Task: estimate the PET-OMat-S (machine-learned potential) result for a neutral In vacancy (next to 3 Ag, 3 Au and 6 In) in Au5Ag4In3 (space group Cm) (36-atom cell, from the pure elements) (remark: doubtful: a label or description may not fit the structure that was computed).
Answer: formation energy 0.51 eV

Task: estimate the r²SCAN result for V(La)⁰ in La₂PoH₄ (space group R3̄m) (49-atom cell, chemical potentials of the pure elements).
Answer: formation energy 7.46 eV

Task: estimate the HSE06 result for V(Pt)⁰ in SrYPt₂Ga₂ (space group C2/m) (24-atom cell, chemical potentials of the pure elements) (remark: doubtful: it includes the strain energy of another functional's geometry).
Answer: formation energy 2.79 eV

Q: What does r2SCAN+D4 give for Baᵢ⁰ in Ba₂SrB₂O₆ (space group C2/m) (33-atom cell, chemical potentials of the pure elements) (remark: doubtful: it includes the strain energy of another functional's geometry)?
A: The formation energy is 4.78 eV.